Computed values

Q: What does DFT (PBEsol) give for cubic NaSrHfNbO$_6$ (F$\bar{4}$3m) (+2% biaxial strain in the (001) plane)?
A: The energy relative to the unstrained cell is 12.85 meV/atom and the mean in-plane stress, positive in tension is 7.856 GPa.

Task: estimate the DFT (PBEsol) result for tetragonal Ta$_2$Al$_3$ (I4/mmm).
Answer: density of states within about 0.2 eV of the Fermi level 0.760 states/eV per atom

Q: What does DFT-LDA give for BSe (R-3m) (at 2 GPa)?
A: The electron effective mass is 0.32 electron masses.

Task: estimate the DFT (PBEsol) result for orthorhombic TaRuCoCu (Pmmm).
Answer: lattice constant a 3.517 Å, lattice constant b 3.833 Å, lattice constant c 3.835 Å, density 12.99 g/cm³ and mean distance to the nearest neighbour 2.601 Å

Q: What does DFT (PBEsol) give for monoclinic EuI$_3$O$_9$ (P2$_1$/c)?
A: The elastic Debye temperature is 285.0 K.

Task: estimate the MS0 result for monoclinic FeNb$_2$S$_6$ (Cm) (+0.8% uniaxial strain along [010]).
Answer: calculated band gap 1.30 eV

Q: What does CHGNet 0.3.0 (machine-learned potential) give for monoclinic Li$_2$NiPbO$_4$ (P2/m) (remark: without LO-TO splitting)?
A: The highest zone-center phonon is 452 cm⁻¹.

Q: What does r2SCAN meta-GGA give for tetragonal NiCo$_2$Al$_3$ (I4/mmm)?
A: The volume is 11.6 Å³ per atom.

Q: What does r2SCAN meta-GGA give for tetragonal Sr$_2$YRuO$_6$ (P4/mmm)?
A: The volume is 14.2 Å³ per atom.

Q: What does SOGGA give for tetragonal Ti$_4$Cu$_3$ (I4/mmm)?
A: The volume is 14.2 Å³ per atom.

Q: What does HSE12s give for tetragonal Li$_2$MnSnSe$_4$ (I$\bar{4}$)?
A: The calculated band gap is 2.66 eV.
Experiment gives Li2MnSnSe4 (orthorhombic) a band gap of 2.03 eV.

Task: estimate the HSE06 hybrid DFT result for trigonal La$_2$Al$_3$LuO$_9$ (P3m1).
Answer: formation energy -2.82 eV per atom

Task: estimate the PET-OMat-S (machine-learned potential) result for β-Ta$_2$N (-1.5% biaxial strain in the (0001) plane).
Answer: volume 13.3 Å³ per atom

Q: What does SCAN+rVV10 give for tetragonal SrPd$_2$Si$_2$ (P4/nmm)?
A: The density of states within about 0.2 eV of the Fermi level is 0.441 states/eV per atom.

Task: estimate the DFT-LDA result for tetragonal PdCuAsO (P4/nmm).
Answer: density of states within about 0.2 eV of the Fermi level 0.522 states/eV per atom

Q: What does r2SCAN+rVV10 give for anti-CdI2-type Ti$_2$O (P$\bar{3}$m1)?
A: The formation energy is -2.06 eV per atom.